Computed values

Formula & Symmetry & Case & Theory & MLIP-BTE fraction of phonon thermal conductivity arising from intermode tunneling at 300 K [%] & Proportion of heat-carrying phonon scattering due to 4-phonon interactions at 300 K (Peierls-Boltzmann equation, machine-learning force field) [%] & Phonon MFP at 50% of cumulative κL at 300 K from the Boltzmann transport equation with an MLIP [nm] \\
\hline
SrPdRh₂O₆ & C2/m, monoclinic & temperature: 300 & Boltzmann equation in PET-MAD, on a structure that the potential relaxed and DFT didn't & 1 & 5 & 29.5 \\
K₄HgAs₂ & R3̄m, rhombohedral & temperature: 300 & Boltzmann equation in PET-MAD, on a structure that the potential relaxed and DFT didn't & 12 & 13 & 16.2 \\
Ir₃SbS₆ & P3̄1m, trigonal & temperature: 300 & Boltzmann equation in PET-MAD, on a structure that the potential relaxed and DFT didn't & 14 & 12 & 7.0 \\
RbKTe₂ & P6₃/mmc, hexagonal & temperature: 300 & Boltzmann equation in PET-MAD, on a structure that the potential relaxed and DFT didn't & 7 & 15 & 11.6 \\
CuNbS₂ & R3m, rhombohedral & temperature: 300 & Boltzmann equation in PET-MAD, on a structure that the potential relaxed and DFT didn't & 3 & 17 & 134.2 \\
BaCd2P2 & P-3m1 & temperature: 300 & Boltzmann equation in PET-MAD, on a structure that the potential relaxed and DFT didn't & 1 & 22 & 40.5 \\
Rb₅TaCu₂P₄ & P1̄, triclinic & temperature: 300 & Boltzmann equation in PET-MAD, on a structure that the potential relaxed and DFT didn't & 30 & 10 & 8.5 \\
NaIO₃ & Pnma, orthorhombic & temperature: 300 & Boltzmann equation in PET-MAD, on a structure that the potential relaxed and DFT didn't & 16 & 10 & 7.1 \\